HSE06 hybrid DFT run on Mo2GeSi3 (#129) (remark: doubtful: it includes the strain energy of another functional's geometry) finished: heat of formation = -0.4 eV/atom
DFT (PBEsol) run on Hg3Al3Sb3SO2 (Cm) finished: heat of formation = -0.4 eV/atom
r2SCAN meta-GGA run on AlGa2AgGd (#119) finished: polycrystalline transverse sound velocity = 2.723 km/s, elastic Debye temperature θ_D = 336.2 K
r2SCAN meta-GGA run on NiSi (#59), under +1.5% shear between [010] and [100] finished: ⟨d_NN⟩ = 2.329 Å, smallest first-neighbour distance of silicon = 2.329 Å, maximum distance from Si to its first-shell neighbors = 2.660 Å
r2SCAN meta-GGA run on Zn7Se2Te5 (#160) finished: heat of formation = -0.6 eV/atom
DFT-LDA run on Al2BP3 (#119) finished: computed bandgap = 0.7 eV
DFT (PBEsol) run on LiCNS (R3m) finished: volume = 20 Å³ per atom
HSE06+BSE run on AlB4N5 (#82), (001) in-plane biaxial strain of +3% finished: BSE refractive index at 589 nm = 2.151
PET-OMat-S (machine-learned potential) run on Ba5S4Se (#12) finished: heat of formation = -2.1 eV/atom
DFT (PBEsol) run on Ta4CN (#164) finished: stiffness matrix element C33 = 491.2 GPa, stiffness matrix element C44 = 135.8 GPa, Drude plasma energy ħω_p averaged over directions = 5.361 eV, ω_p (basal plane) = 5.098 eV, c-axis Drude plasma frequency = 5.852 eV, bulk resistivity × MFP, directional mean = 11.22 10⁻¹⁶ Ω m²
DFT-LDA run on RaAuSeF (P4/nmm) finished: lowest zone-centre optic mode frequency (negative when imaginary) = -52.00 1/cm
optB88-vdW run on ZrW3S7Se (P3m1) finished: volume = 20 Å³ per atom